DFT results

defective CaTiO3 in the perovskite structure with 1 O vacancy and 2 Ti-site In per 8 f.u., lowest arrangement found, stress-free, space group P1 by DFT (LDA) (remark: not checked against measurements) → calculated Eg 2.29 eV
zinc-blende-type AlN alloyed with In and Gd at cation fractions of 12.5% and 12.5%, respectively, stress-free, one quasi-random Al36In6Gd6N48 cell by DFT (LDA) (remark: the same calculation in HSE06 missed its lab check; 4f levels left out) → calculated Eg (counting any defect levels) 2.54 eV
polar orthorhombic (Pca21) ZrO2 with N on 3.12% of the anion sites and compensating vacancies on 1.56% of the O sites, (111) film at -2% biaxial strain, Zr32O61N2 cell, uniform polarization reversal with the polar and spacer layers swapping roles by HSE06 on r2SCAN+rVV10 geometries → calculated Eg (at the transition state) 4.18 eV
monoclinic P21/c HfO2 with 12.5% cation-site Sc doping and 3.12% of O sites vacant for charge compensation, clamped to the polar phase's (001) plane at 0% biaxial strain, in its own lowest orientation, one quasi-random Hf28Sc4O62 cell by DFT (LDA) (remark: not checked against measurements) → calculated Eg (counting any defect levels) 3.54 eV